DFT results

Q: What does r²SCAN+D4 give for C3N3Cl3 [C2/c]?
A: The net magnetic moment μ is 0.0 μ_B/atom.

Task: estimate the HSE06+D3 result for SrI2O6 [P3].
Answer: net magnetic moment μ 0.0 μ_B/atom